How well do first-principles methods describe magnesite (MgCO3) (R-3c)?

Poisson's ratio
- calculated, LDA: 0.257
- calculated, PBE: 0.25
- calculated, PBE+D3: 0.246
- calculated, HSEsol: 0.249
- calculated, SCAN: 0.248
- calculated, B3LYP: 0.246
- calculated, r²SCAN: 0.246
- calculated, r²SCAN0: 0.245
- calculated, MACE-MPA-0 (machine-learned potential): 0.263
- calculated, PBEsol: 0.253
- calculated, revPBE: 0.247
- calculated, PBE0: 0.248
- calculated, MS2: 0.246
- calculated, HSE06: 0.248
- measured: 0.247 (magnesite)
- measured: 0.251 (calcite type, 298 K, Hill average from measured single-crystal stiffnesses, ultrasonic pulse)
- measured: 0.25